Na2Cu4S3 [C2/m], electrons / HSE06 with spin–orbit coupling / S at carrier concentration 1e+18 cm⁻³ and T = 300 K -385 uV/K / S at carrier concentration 1e+19 cm⁻³ and T = 300 K -199 uV/K / S at carrier concentration 1e+20 cm⁻³ and T = 300 K -72 uV/K / S at carrier concentration 1e+21 cm⁻³ and T = 300 K -31 uV/K
Ge2SeS [R3m], at 300 K / r2SCAN+rVV10 / lattice contribution to the thermal conductivity 1.8 W/m·K / κL (isotopically pure) 1.8 W/m·K / phonon thermal conductivity κph in grains of size 100 nm 1.5 W/m·K / phononic thermal diffusivity 1.2 mm²/s / isochoric heat capacity Cv 1.57 MJ/(m³ K) / heat-capacity-weighted relative anharmonic linewidth (% of phonon frequency) 5.9
BaMnSi₂S₆ [C2/c, No. 15], temperature: 300 K / DFT (r2SCAN) / lattice contribution to the thermal conductivity 1.4 W/m·K / κL (isotopically pure) 1.4 W/m·K / phonon thermal conductivity κph in grains of size 100 nm 1.1 W/m·K / phononic thermal diffusivity 0.86 mm²/s / isochoric heat capacity Cv 1.59 MJ/(m³ K) / heat-capacity-weighted relative anharmonic linewidth (% of phonon frequency) 3.2
CaAl₂Si₂ [P-3m1, No. 164] / DFT (r2SCAN) (remark: may be too low, without LO-TO splitting) / upper limit of the phonon spectrum 401 cm^-1
Li₆UO₆ [R-3m, No. 166], temperature: 600 K / DFT (r2SCAN) / lattice contribution to the thermal conductivity 4.8 W/m·K / κL (isotopically pure) 4.8 W/m·K / phonon thermal conductivity κph in grains of size 100 nm 3.8 W/m·K / phononic thermal diffusivity 1.4 mm²/s / isochoric heat capacity Cv 3.33 MJ/(m³ K) / heat-capacity-weighted relative anharmonic linewidth (% of phonon frequency) 6.3
Na₂(H₂SeO₃)(SeO₄)·H₂O [Cmc2₁, No. 36] / DFT (r2SCAN) / E_form -1.2 eV/atom
Ca₃Ta₄O₁₂F₂ [R-3m, No. 166] / DFT (r2SCAN) (remark: has imaginary modes; without LO-TO splitting) / highest Γ-point phonon frequency 913 cm^-1
Sr₃In₂As₄ [Pnnm, No. 58], temperature: 300 K / r2SCAN+rVV10 / ω at 50% κph accumulation 41 cm^-1 / ω at 90% κph accumulation 110 cm^-1